With DFT (r2SCAN), we obtain for TiMn3Ir2Al2 (P-4m2, #115) a heat of formation of -0.65 eV atom⁻¹. With r2SCAN+rVV10, we obtain for ZnInCl3 (Cc) a heat of formation of -1.24 eV atom⁻¹. Calculations on Ca3ZnAl4 (Pmmn, #59) with DFT (r2SCAN) yield a heat of formation of -0.29 eV atom⁻¹. Calculations on Sr3Zn4Ge4 (Immm, #71) with DFT (r2SCAN) yield a heat of formation of -0.53 eV atom⁻¹. Calculations on La6PtAs2Se3 (C2/m, #12) with r2SCAN+rVV10 yield a heat of formation of -1.95 eV atom⁻¹. Calculations on Mg2Pd9Au (P4/mmm, #123) with DFT (r2SCAN) yield a heat of formation of -0.34 eV atom⁻¹. Calculations on Sc5Te2 (Cmcm) with DFT (r2SCAN) yield a heat of formation of -0.75 eV atom⁻¹. Calculations on K4Pa3UO12 (Im-3m, #229) with DFT (r2SCAN) yield a heat of formation of -3.33 eV atom⁻¹. With DFT (r2SCAN), we obtain for PdAl6 (Cmcm) a heat of formation of -0.18 eV atom⁻¹. With DFT (r2SCAN), we obtain for Y2ZnIn3 (Pmm2, #25) a heat of formation of -0.55 eV atom⁻¹. With r2SCAN+rVV10, we obtain for RbKPuBr6 (P-31c, #163) a heat of formation of -1.77 eV atom⁻¹. Calculations on CsLi2As (Pmmn, #59) with r2SCAN+rVV10 yield a heat of formation of -0.72 eV atom⁻¹. Calculations on Y3Cu2 (P4/mbm) with DFT (r2SCAN) yield a heat of formation of -0.15 eV atom⁻¹. Calculations on Th4PaO10 (I4/m, #87) with DFT (r2SCAN) yield a heat of formation of -4.11 eV atom⁻¹. With DFT (r2SCAN), we obtain for Ta2Cr4Si5 (Ibam) a heat of formation of -0.38 eV atom⁻¹. With DFT (r2SCAN), we obtain for Ca6Cu2Ga (Immm, #71) a heat of formation of -0.15 eV atom⁻¹.